Crystal & Space group & System & Functional & Remark & Result & experiment \\
\hline
Pb2UCoO6 & Fm-3m & - & r2SCAN meta-GGA & doubtful & average DOS within approximately ±0.4 eV of the Fermi level 0.539 states/eV per atom; spin polarization around the Fermi energy -59.35 % & - \\
tetragonal HfIrRh$_2$ & P4/mmm, no. 123 & neutral Hf vacancy, 32 atoms per supercell & r2SCAN meta-GGA & - & average DOS within approximately ±0.4 eV of the Fermi level 0.877 states/eV per atom & - \\
tetragonal Ba$_3$Mg$_2$(101) surface & P4/mmm, no. 123 & 4.2 Å thick film & DFT-LDA & doubtful: it includes the strain energy of another functional's geometry & surface formation energy 0.69 J/m² & - \\
tetragonal SrNi$_2$P$_2$(100) surface & I4/mmm, no. 139 & 15.6 Å thick film & DFT-LDA & - & average DOS within approximately ±0.2 eV of the Fermi level 0.659 states/eV per atom & - \\
MnSb2O6 & P-31m & neutral Mn-on-Sb antisite, 27-atom cell, from the pure elements & r2SCAN meta-GGA & doubtful & ΔE$_f$ -0.47 eV & - \\
tetragonal Ca$_2$RhIn$_8$ & P4/mmm, no. 123 & neutral In vacancy (site 3 of 3), 33 atoms per supercell & HSE06 hybrid DFT & - & average DOS within approximately ±0.4 eV of the Fermi level 0.351 states/eV per atom & - \\
TiRh5Zn2 & I4/mmm & - & DFT-LDA & - & average DOS within approximately ±0.2 eV of the Fermi level 0.580 states/eV per atom & - \\
trigonal Ni$_2$AuCuSn$_4$(10$\bar{1}$0) surface & P$\bar{3}$m1, no. 164 & 10.5 Å thick film & GGA-PBEsol & - & average DOS within approximately ±0.2 eV of the Fermi level 0.549 states/eV per atom & - \\
monoclinic InAu$_2$SnBi(001) surface & C2/m, no. 12 & 8.1 Å thick film & r2SCAN meta-GGA & - & average distance from each atom to its closest neighbor 2.804 angstrom; geometric slab thickness excluding atomic radii 5.742 angstrom; closest atom–atom distance 2.757 angstrom & - \\
cubic Mn$_3$Pt(111) surface & Pm$\bar{3}$m, no. 221 & 4.1 Å thick film & r2SCAN meta-GGA & - & average DOS within approximately ±0.2 eV of the Fermi level 1.336 states/eV per atom; spin polarization around the Fermi energy 44.44 %; largest local spin magnetic moment μ$_{spin}$ 2.704 μ_B & - \\
Al5P2Sb3 & I-4m2 & (100) surface, 6.2 Å film & DFT-LDA & doubtful: it includes the strain energy of another functional's geometry & surface formation energy 0.81 J/m² & - \\
monoclinic Eu$_2$CN$_2$Cl$_2$ & C2/m, no. 12 & - & HSE06 hybrid DFT & - & calculated band-gap energy 2.97 eV & - \\
rhombohedral silicon carbide (SiC) & R3m, no. 160 & two-dimensional (2D) nanosheet, 2-layer-thick film & TASK & doubtful & IP 4.93 eV & SiC (phase not stated): ionisation energy = 6.5 eV (approximate value) \\
orthorhombic PtAl$_3$InGa & I2$_1$2$_1$2$_1$, no. 24 & - & r2SCAN meta-GGA & - & V/N 19.0 Å³/atom & - \\
tetragonal La$_2$AuGe(110) surface & P4/mmm, no. 123 & 10.3 Å thick film & HSE06 hybrid DFT & doubtful & average DOS within approximately ±0.2 eV of the Fermi level 0.495 states/eV per atom & - \\
tau-Co$_{20}$Al$_3$B$_6$ & - & O on the B site, 1 in every 6 substituted & OFR2 & - & average DOS within approximately ±0.4 eV of the Fermi level 0.954 states/eV per atom; spin polarization around the Fermi energy -46.26 %; net spin magnetisation per cell 20.92 μ_B; largest local spin magnetic moment μ$_{spin}$ 1.511 μ_B & - \\
orthorhombic ScPtGe(001) surface & Pnma, no. 62 & 7.4 Å thick film & r2SCAN meta-GGA & - & average distance from each atom to its closest neighbor 2.556 angstrom; geometric slab thickness excluding atomic radii 6.021 angstrom; closest atom–atom distance 2.444 angstrom & - \\
tetragonal Hf$_2$Ge & I4/mcm, no. 140 & Au on the Hf site, 1 in every 16 substituted & DFT-LDA & - & average DOS within approximately ±0.4 eV of the Fermi level 0.573 states/eV per atom & - \\
FePdNi & P-6m2 & - & r2SCAN meta-GGA & - & magnetization M 1.36 μ_B/atom & - \\
blue gold (AuIn$_2$) & - & Lu on the In site, 1 in every 16 substituted & r2SCAN meta-GGA & - & average DOS within approximately ±0.4 eV of the Fermi level 0.333 states/eV per atom & - \\
orthorhombic Zr$_5$In$_3$(110) surface & Fmmm, no. 69 & 7.6 Å thick film & PET-OMAD-S (machine-learned potential) & - & surface formation energy 1.43 J/m² & - \\
orthorhombic hafnium monoboride (HfB) & Cmcm, no. 63 & (001) slab, 11.2 Å thick film & HSE06 hybrid DFT & doubtful: it includes the strain energy of another functional's geometry & surface formation energy 2.87 J/m² & - \\
monoclinic Sc$_3$TaNb$_2$C$_6$(010) surface & C2/m, no. 12 & 4.8 Å thick film & PET-MAD-S 1.6 (machine-learned potential) & - & surface formation energy 3.29 J/m² & - \\
orthorhombic Tl$_3$AgH$_4$ & Imm2, no. 44 & - & HSE06 hybrid DFT & - & calculated band-gap energy 0.62 eV & - \\
tetragonal Ti$_4$TaN$_4$(100) surface & I4/m, no. 87 & 13.3 Å thick film & HSE06 hybrid DFT & - & work function φ 2.83 eV & - \\
cubic WIrO$_6$ & Fm$\bar{3}$m, no. 225 & Mo on the W site, 1 in every 4 substituted & HSE12s & doubtful: the cells may be in different spin or electronic states, so their differences needn't come from the stated change & average DOS within approximately ±0.4 eV of the Fermi level 0.209 states/eV per atom & - \\
monoclinic CuBSe$_2$ & C2/m, no. 12 & As on the Se site (4-fold site), 1 in every 16 substituted & GGA-PBEsol & - & substitution energy E$_{sub}$ 1.09 eV & - \\
zinc-blende CdSe & F-43m & (110) surface, 8.6 Å film & DFT-LDA & - & IP 5.76 eV & CdSe (wurtzite, P63mc): ionisation energy = 6.62 eV ((110) face, photothreshold) \\
hexagonal Pt$_2$Si$_3$ & P6$_3$/mmc, no. 194 & W on the Si site (4-fold site), 1 in every 18 substituted & rMS-RPBEl & doubtful: it includes the strain energy of another functional's geometry & substitution energy E$_{sub}$ 2.58 eV & - \\
CaMgY2 & P4mm & neutral Y vacancy (next to 4 Ca and 8 Y), 32-atom cell & OFR2 & - & average DOS within approximately ±0.4 eV of the Fermi level 1.361 states/eV per atom & - \\
zinc-blende GaAs & F-43m & Te substituting for Ga, 1 in 27 & r²SCAN+D3(BJ) & doubtful & substitution energy E$_{sub}$ 3.80 eV & - \\
rhombohedral YNi$_2$In(11$\bar{2}$0) surface & R$\bar{3}$m, no. 166 & 4.4 Å thick film & r2SCAN meta-GGA & - & average distance from each atom to its closest neighbor 2.521 angstrom; geometric slab thickness excluding atomic radii 2.735 angstrom; closest atom–atom distance 2.449 angstrom & - \\